Ga2Al2BSb5 [R3m] was studied in PET-OMAD-S (machine-learned potential), where its isotropic shear modulus μ (Hill approximation) equals 29.19 GPa, its Young's modulus (Voigt–Reuss–Hill average) equals 74.39 GPa, its elastic modulus C11 equals 94.85 GPa, its elastic modulus C12 equals 33.21 GPa, its elastic modulus C13 equals 31.51 GPa and its elastic modulus C33 equals 113.2 GPa.